PBEsol predicts that TaNbNi<sub>4</sub>Al<sub>6</sub> (I4/mmm, #139) has a volume of 13.2 Å³/atom.

PBEsol gives NaCaCO3F (P-6m2) a mean electron mass of 0.67 m_e.

LDA predicts that TaFeIr2 (I-4m2) (remark: not the ground state) has a net moment of 0.00 μB/atom.

HSE06 predicts that LaCoSi2 (Cmcm) has a density of states within about 0.2 eV of the Fermi level of 0.360 states/eV per atom, a spin polarisation near the Fermi level of 6.44 % and a largest spin moment on one atom of 1.072 μB.